Simulation summary

Formula  Symmetry  Case  Theory  Remark  Result
ordered In2Se2.5S0.5  I-4m2, No. 119  point defect Ag_i  r2SCAN+rVV10  -  ΔV_rel(Ag_i) 12.6 Å3; Ag-induced change in net cell magnetic moment (one atom added) 0.00 Bohr magnetons
TlBa2F7  R-3, No. 148  point defect Ag_i  r²SCAN  -  ΔV_rel(Ag_i) -2.4 Å3; Ag-induced change in net cell magnetic moment (one atom added) 0.00 Bohr magnetons
GaTiF7  P3121, No. 152  point defect Ag_i  r²SCAN  -  ΔV_rel(Ag_i) 20.9 Å3; Ag-induced change in net cell magnetic moment (one atom added) 1 Bohr magnetons
Mg16SnTe18  P3, No. 143  point defect Ag_i  r2SCAN+rVV10  in a cell of 35 atoms  ΔV_rel(Ag_i) 25.3 Å3